At the PBEsol level, tetragonal Li3AuCa (I4mm) shows an electronic density of states near the Fermi level (within about 0.2 eV) of 0.515 states/eV per atom, a GH of 10.27 GPa, a Young's modulus (Voigt–Reuss–Hill average) of 26.73 GPa, an elastic stiffness constant C11 of 38.61 GPa, an elastic stiffness constant C12 of 23.93 GPa and an elastic stiffness constant C13 of 14.36 GPa.

According to PBEsol, monoclinic Sn3Cu7 (C2/m) (on the lattice of Ni7Sn3) has an electronic density of states near the Fermi level (within about 0.2 eV) of 0.277 states/eV per atom.

At the LAK level, rhombohedral CuPd3Mg4 (R-3m) shows an electronic density of states near the Fermi level (within about 0.2 eV) of 0.339 states/eV per atom.

According to rSCAN, CaIrIn2 (Cmcm) (on the lattice of SrIrIn2) has an electronic density of states near the Fermi level (within about 0.2 eV) of 0.537 states/eV per atom.

At the PBEsol level, trigonal ordered Zr0.5Ti2.5C2 (P3m1) shows an electronic density of states near the Fermi level (within about 0.2 eV) of 0.305 states/eV per atom.

At the PBEsol level, rhombohedral Sn6PdCo (R-3) shows an electronic density of states near the Fermi level (within about 0.2 eV) of 0.616 states/eV per atom.

At the PBEsol level, Nb4Ir3Pt (P2/m) (at 7.5 GPa) shows an electronic density of states near the Fermi level (within about 0.2 eV) of 0.780 states/eV per atom.

According to r2SCAN, trigonal In2NBi (P3m1) has an electronic density of states near the Fermi level (within about 0.2 eV) of 0.337 states/eV per atom.

According to r2SCAN, Ni3Cu (I4/mmm) has an electronic density of states near the Fermi level (within about 0.2 eV) of 0.935 states/eV per atom, a spin polarisation in the vicinity of the Fermi level of -65.67 % and a maximum site-projected spin moment of 0.614 Bohr magnetons.

At the WC level, tetragonal Hf2Ge (I4/mcm) (-1.5% uniaxial strain along [110]) (remark: doubtful) shows an electronic density of states near the Fermi level (within about 0.2 eV) of 0.411 states/eV per atom.

According to r2SCAN, orthorhombic TaTiVC3 (Imm2) has an electronic density of states near the Fermi level (within about 0.2 eV) of 0.373 states/eV per atom.

At the HSE06 level, tetragonal Ni3Pt4W (I4/mmm) (remark: doubtful: the average over energy may be far from the value at the Fermi level itself, and can even change the other way) shows an electronic density of states near the Fermi level (within about 0.2 eV) of 0.592 states/eV per atom.

At the r2SCAN level, cubic CuCo4Ti (F-43m) (remark: doubtful) shows an electronic density of states near the Fermi level (within about 0.2 eV) of 0.963 states/eV per atom, a spin polarisation in the vicinity of the Fermi level of -52.85 %, a GH of 65.62 GPa, a Young's modulus (Voigt–Reuss–Hill average) of 175.2 GPa, an elastic stiffness constant C11 of 241.2 GPa and an elastic stiffness constant C12 of 145.1 GPa.

At the vdW-DF2 level, trigonal In2CuAuNi2 (P3m1) shows an electronic density of states near the Fermi level (within about 0.2 eV) of 0.461 states/eV per atom.

According to SCAN, tetragonal MnRbTe2 (I-4m2) has an electronic density of states near the Fermi level (within about 0.2 eV) of 0.382 states/eV per atom, a ⟨vF⟩ of 4.150 10⁵ m/s, a spin polarisation in the vicinity of the Fermi level of 99.99 % and a maximum site-projected spin moment of 4.047 Bohr magnetons.

At the HISS level, 3R-tantalum carbosulfide (+1% biaxial strain in the (0001) plane) shows an electronic density of states near the Fermi level (within about 0.2 eV) of 0.222 states/eV per atom.

At the PBEsol level, orthorhombic W2Hf2N3 (Imm2) (-3% biaxial strain in the (010) plane) shows an electronic density of states near the Fermi level (within about 0.2 eV) of 0.425 states/eV per atom, an energy relative to the unstrained structure of 54.13 meV atom⁻¹ and a mean in-plane stress σ∥ (positive = tensile) of -26.50 GPa.

According to r2SCAN, tetragonal ordered Cd0.5Hg0.5Te (P4/mmm) has an electronic density of states near the Fermi level (within about 0.2 eV) of 0.446 states/eV per atom, a ⟨vF⟩ of 6.317 10⁵ m/s, a GH of 22.01 GPa, a Young's modulus (Voigt–Reuss–Hill average) of 58.07 GPa, an elastic stiffness constant C11 of 83.59 GPa and an elastic stiffness constant C12 of 42.31 GPa.

At the HISS level, monoclinic Sn2Au3Co3 (Pm) (on the lattice of Co3Cu3Sn2) shows an electronic density of states near the Fermi level (within about 0.2 eV) of 0.386 states/eV per atom.

According to HSE06, orthorhombic Hf4C3S (Cmmm) has an electronic density of states near the Fermi level (within about 0.2 eV) of 0.188 states/eV per atom.

At the r2SCAN level, HfV6Mn2 (C2/m) shows an electronic density of states near the Fermi level (within about 0.2 eV) of 0.984 states/eV per atom, a GH of 55.78 GPa, a Young's modulus (Voigt–Reuss–Hill average) of 152.9 GPa, a Poisson's ratio (Voigt–Reuss–Hill average) of 0.370, a polycrystalline longitudinal elastic wave velocity vl of 5.755 km s⁻¹ and a shear sound speed (polycrystalline) of 2.612 km s⁻¹.

At the OFR2 level, tetragonal In8Ag (I4/mmm) shows an electronic density of states near the Fermi level (within about 0.2 eV) of 0.452 states/eV per atom.

According to PBEsol, tetragonal Ga2Ir4VMg (P4/mmm) has an electronic density of states near the Fermi level (within about 0.2 eV) of 0.777 states/eV per atom, a spin polarisation in the vicinity of the Fermi level of 72.25 %, a maximum site-projected spin moment of 0.912 Bohr magnetons, an E_MAE (easy axis > 0) of 0.328 meV atom⁻¹, a volumetric magnetocrystalline anisotropy Kmc (positive for easy axis, negative for easy plane) of 3.804 MJ/m³ and an orbital magnetic moment μL of the most magnetic species of 0.000 Bohr magnetons.

At the LDA level, rhombohedral Mn3CrV2 (R-3m) (on the lattice of Mo2CrMn3) shows an electronic density of states near the Fermi level (within about 0.2 eV) of 1.904 states/eV per atom.

When MnAl (τ, P4/mmm) is measured, the ordered moment is 1.94 μB (for Mn). According to HSE06, MnAl (Pm-3m) has an electronic density of states near the Fermi level (within about 0.2 eV) of 0.281 states/eV per atom, a spin polarisation in the vicinity of the Fermi level of -42.06 % and a maximum site-projected spin moment of 3.632 Bohr magnetons.

According to HSEsol, D022 niobium trialuminide has an electronic density of states near the Fermi level (within about 0.2 eV) of 0.073 states/eV per atom.

At the HSE06 level, tetragonal Ag5ZrSc4 (P4/mmm) shows an electronic density of states near the Fermi level (within about 0.2 eV) of 0.686 states/eV per atom.

At the AM05 level, orthorhombic W7Ta (Cmmm) shows an electronic density of states near the Fermi level (within about 0.2 eV) of 0.395 states/eV per atom.

According to HSE06, orthorhombic SnCoCuAg (Pmmm) (+1.5% shear strain between [010] and [100]) has an electronic density of states near the Fermi level (within about 0.2 eV) of 0.350 states/eV per atom, a ⟨vF⟩ of 5.994 10⁵ m/s, an energy relative to the unstrained structure of 0.993 meV atom⁻¹ and a shear stress component of 1.431 GPa.

At the PBEsol level, SnSe (Pm-3m) (on the lattice of PbSe) shows an electronic density of states near the Fermi level (within about 0.2 eV) of 0.512 states/eV per atom and a ⟨vF⟩ of 6.491 10⁵ m/s.

At the LDA (VWN) level, cubic Bi2PbGa (Fm-3m) (remark: doubtful) shows an electronic density of states near the Fermi level (within about 0.2 eV) of 0.680 states/eV per atom and a ⟨vF⟩ of 9.316 10⁵ m/s.

At the HSE06 level, trigonal W2NbS4Se2 (P-3m1) shows an electronic density of states near the Fermi level (within about 0.2 eV) of 0.326 states/eV per atom.